r2SCAN gives GePd2Sr [#59] an interband ε2 (0.5 eV) of 18, an interband ε2 (0.75 eV) of 22, an interband ε2 (1 eV) of 25, an interband ε2 (1.25 eV) of 20, an interband ε2 (1.5 eV) of 16 and an interband ε2 (2 eV) of 11.

r2SCAN predicts that GaPdTa [#107] has an interband ε2 (0.5 eV) of 2.0, an interband ε2 (0.75 eV) of 25, an interband ε2 (1 eV) of 35, an interband ε2 (1.25 eV) of 32, an interband ε2 (1.5 eV) of 30 and an interband ε2 (2 eV) of 20.

r2SCAN predicts that FeNi4 [#71] has an interband ε2 (0.5 eV) of 53, an interband ε2 (0.75 eV) of 45, an interband ε2 (1 eV) of 32, an interband ε2 (1.25 eV) of 28, an interband ε2 (1.5 eV) of 29 and an interband ε2 (2 eV) of 25.

r2SCAN predicts that La2P3Pd4Zn [#115] has an interband ε2 (0.5 eV) of 73, an interband ε2 (0.75 eV) of 32, an interband ε2 (1 eV) of 19, an interband ε2 (1.25 eV) of 15, an interband ε2 (1.5 eV) of 15 and an interband ε2 (2 eV) of 13.